DFT results

compound; space group; theory; E_form [eV atom⁻¹]
Co6MoTi; P-6m2; DFT (PBE); -0.13
SrCAs2; R-3m; rev-vdW-DF2; 0.22
CuRu3; P4/mmm; r2SCAN meta-GGA; 0.24
B2 CaCd; Pm-3m; optB88-vdW; -0.42